Simulation summary

Mg in place of Hf at the 180° domain wall on (100) in polar orthorhombic (Pca21) HfO2, with the tetragonal pattern kept and the polar layers in register, charge -2, defect at (0, 0, 0) of the non-polar parent's cell, one defect per 51 Å² of wall, wall moving with oxygen staying in its cation tetrahedron | PBEsol on r2SCAN+rVV10 geometries (remark: not checked against measurements; depends on the cell's width) | E$_b$ of the pristine domain wall (same wall area): 0.321 eV
Si(100)-(2×1), with one H on each dimer atom, etch step (*Si)2(*SiH)Si• + CH3Cl(g) → (*Si)2(*SiH)SiCl + CH3(g) (the dangling bond taking Cl from CH3Cl), 1.18 nm² cell | HSE06-D3(BJ)//r2SCAN+rVV10 with a ωB97M-V cluster correction (remark: not checked against measurements) | ΔE$_{ads}$ prior to reaction (< 0 when bound): -0.26 eV | net energy change from isolated reactants to isolated products: -0.56 eV | energy of the adsorbed products relative to the separated reactants: -0.63 eV | desorption energy E$_{des}$ of the volatile product: 0.06 eV
non-crystalline In-Zn oxide of metal composition In:Zn = 5:1, In atom (bonded to 5 O; 3.60 Å from the defect) at interstitial H (charge -1; as a hydroxyl; nearest metals Zn at 2.3 Å, Zn at 2.6 Å, In at 2.7 Å, In at 2.7 Å and In at 3.0 Å) | LAK on r2SCAN geometries (remark: such values missed their lab check, which had only other elements; a learned potential made the glass; it may ionize in a larger cell; metals trap two of the electrons, and in HSE06 such forms are almost never as stable as charge +1; includes a lasting rearrangement of the glass) | QCC C_Q for In-115: 146 MHz
HfO$_4$Zr (space group No. 7), $\mathrm{Al_{Zr}}$–$\mathrm{N_{O}}$ pair, polar orthorhombic phase, Hf and Zr in alternate (001) planes, charge +1, spin 1/2, on the O site with 1 Hf and 2 Zr at a mean 2.11 Å, about C1 symmetry, nucleus: Al with 4 O at 1.81 to 2.01 Å and 1 N at 1.93 Å, part of the defect, 1.93 Å from the atom with the most spin | HSE06 (remark: the isotropic part lacks core polarization) | isotropic hyperfine parameter a for ²⁷Al: -33.3 MHz | ²⁷Al anisotropic hyperfine constant b (A∥ = a + 2b): 0.71 MHz
gaseous ReOCl2, name: dichlorooxorhenium | G0W0@ωB97X-D3(BJ)//ωB97X-D3(BJ) (remark: not checked against measurements) | binding energy of occupied level 1 counted down from the HOMO, degenerate levels counted once: 8.9 eV | binding energy of occupied level 2 counted down from the HOMO, degenerate levels counted once: 9.2 eV | binding energy of occupied level 3 counted down from the HOMO, degenerate levels counted once: 9.3 eV | binding energy of occupied level 4 counted down from the HOMO, degenerate levels counted once: 12.5 eV | binding energy of occupied level 5 counted down from the HOMO, degenerate levels counted once: 12.7 eV | binding energy of occupied level 6 counted down from the HOMO, degenerate levels counted once: 12.9 eV
monoclinic Ga$_2$O$_3$, $\mathrm{Hf_{Ga}}$–$\mathrm{Mg_{Ga}}$ pair, energetically preferred configuration in each charge state | r²SCAN (remark: not checked against measurements) | V$_{rel}$ (q = 0): 10.4 Å^3 | biaxial strain coefficient of the formation energy, (001) plane, tensile strain positive, charge state q = 0: -162 meV/% | dE_f/dε (uniaxial stress ∥ [100], tensile ε > 0, q = 0): -39 meV/%
otherwise clean (10$\bar{1}$0)-oriented InN surface, reaction H* + H* → H2(g) (recombinative desorption) at two bonded surface atoms (In-H and N-H), 1.61 nm² surface cell | transition-state theory on rev-vdW-DF2//r2SCAN+rVV10 (remark: r2SCAN+rVV10 missed its lab check on barriers) | log10[k(400 °C)/s⁻¹]: -3.2 | log10[k(550 °C)/s⁻¹]: -0.2 | log10[k(700 °C)/s⁻¹]: 1.9
non-crystalline Ga-Zn oxide of metal composition Ga:Zn = 1:2, O atom (bonded to 4 Zn; 3.16 Å from the defect) at an O vacancy holding one H (charge -1; as H on metal; the missing O was bonded to 4 Zn; nearest metals Zn at 1.8 Å, Zn at 1.8 Å, Zn at 2.0 Å, Zn at 2.2 Å and Ga at 3.1 Å) | r²SCAN (remark: such values missed their lab check; a learned potential made the glass; it may ionize in a larger cell; metals trap two of the electrons, and in HSE06 such forms are almost never as stable as charge +1) | ¹⁷O C_Q: -2.55 MHz | electric field gradient asymmetry parameter: 0.16
anatase TiO$_2$(001) hydroxylated to 4.7 terminal OH groups/nm², C atom (in C7H20NSi, which has no bond to the surface; bonded to 3 H and Si; C-Si 1.85 Å; one of 2 alike) of reacted SiMe3(NEt2) (turned into C7H20NSi (with H from the slab, with no bond to the surface)), surface concentration Γ = 0.78 nm⁻² | r2SCAN+rVV10 (remark: the real surface's full reconstruction is left out; other products may be lower) | C–H bond length: 1.09 Å | height h above the top non-H atom of the adsorbate-free slab: 1.9 Å
O vacancy at the 180° domain wall on (010) in polar orthorhombic (Pca2₁) HfO$_2$, with the tetragonal pattern reversed and the polar layers in register, which is locally Pbca, at -2% biaxial strain across the polar axis, charge +2, defect at (0.25, 0.75, 0.25) of the non-polar parent's cell, 3-fold O site, one defect per 52 Å² of wall, wall moving with oxygen crossing the cation plane | HSE06 on r2SCAN+rVV10 geometries (remark: not checked against measurements; uncorrected for its images' field, which can attract the wall) | ΔE‡ of the domain-wall step through the defect, easier direction: 1.028 eV | energy barrier for the domain wall to step through the defect in the harder direction: 1.123 eV | highest overall energy barrier for domain-wall motion past the defect in the easier direction: 1.185 eV | overall energy barrier for the domain wall to pass the defect, harder direction: 1.187 eV
amorphous In-Ga-Zn oxide (In:Ga:Zn = 1:1:2), O atom (neighbours Ga at 1.97 Å (which has 4 O), Ga at 1.98 Å (4 O), Zn at 1.99 Å (4 O), In at 2.31 Å (5 O); 1.99 Å from the defect) at an O vacancy (charge +2; the missing O was bonded to 1 Ga and 3 Zn; nearest metals Zn at 1.7 Å, Zn at 2.4 Å, Ga at 2.4 Å, Zn at 3.0 Å and Ga at 3.3 Å), 1 eV broadening, energy scale calibrated to ZnO's measured peak | LAK with a full core hole on r2SCAN geometries (remark: such values missed their lab check; a learned potential made the glass; includes a lasting rearrangement of the glass) | O K-edge absorption onset at a cross section of 0.25 Mb: 531.89 eV | O K-edge absorption centroid position in the 528–548 eV window: 538.80 eV | position of the 1st of 4 absorption peaks at the O K edge: 534.2 eV | O K-edge XAS peak position (peak 2 of 4): 538.1 eV | E$_{peak}$ (O K-edge absorption, peak 3 of 4): 541.8 eV | position of the 4th of 4 absorption peaks at the O K edge: 545.3 eV
Al2O3 on 4H-SiC(0001), Si atom (bonded to 1 H at 1.76 Å and 3 C at 1.83 to 1.87 Å; bonded to the added H; 6.1 Å into the 4H-SiC from the interface at the Si face (0001) of 4H-SiC) at interstitial H (charge +1; 4.6 Å into the 4H-SiC from the interface at the Si face (0001) of 4H-SiC) in a stack | HSE06 ΔSCF (remark: atoms' shifts narrowly missed their lab check; one small model of the interface; the frozen core made Si's shifts 12% too large in test molecules) | Si 2p BE shift (reference: mean peak position inside defect-free 4H-SiC): 1.16 eV
HfCpCl2 adsorbed on Si-terminated HfSi(210) (axes b < c < a) | RPBE//rev-vdW-DF2 (remark: the same calculation in rev-vdW-DF2 missed its lab check) | E$_f$ (vs. Hf(s), CH$_4$(g), HCl(g), H$_2$(g)): 1.63 eV
rutile GeO2 (P42/mnm) with Sb on 2.08% of the Ge sites (7.5×10²⁰ cm⁻³), periodic array of neutral dopants, at the undoped r2SCAN lattice, no spin-orbit coupling | LAK on r2SCAN geometries (remark: the same calculation in HSE06 missed its lab check) | ΔE$_{BM}$ (pristine host, rigid-band model, equal electron density): 1.024 eV | optical effective mass m*$_{opt}$ from rigidly filling the undoped host's conduction band with as many electrons: 0.415 m_e | unscreened plasmon energy of the undoped host at matched electron density in the rigid-band approximation (RBA): 1.57 eV
monoanion [VF$_4$(OH)(H$_2$O)]⁻ in water solution, octahedral, S = 1/2 | B3LYP-D4/C-PCM with 12 explicit outer waters | average first-shell V–F distance: 1.859 Å | average V–O(hydroxide) bond length: 1.805 Å | average V–O distance to the coordinated water molecules: 2.144 Å | hydrogen-bond number N$_{HB}$ (donor: solute, acceptor: outer waters): 3 | no. of H-bonds accepted from outer H₂O: 6
wurtzite GaN (space group P63mc), Be on Ga's site next to Zn on Ga's site, net spin 0 μB at charge 0 and 1 μB at charge -1 | HSE06 (remark: one charge is never the lowest (negative U); one vibration describes it poorly; such values missed their lab check) | effective phonon frequency ħΩ for charge state 0 in the 0/-1 configuration coordinate diagram: 56 meV | effective phonon frequency ħΩ for charge state -1 in the 0/-1 configuration coordinate diagram: 52 meV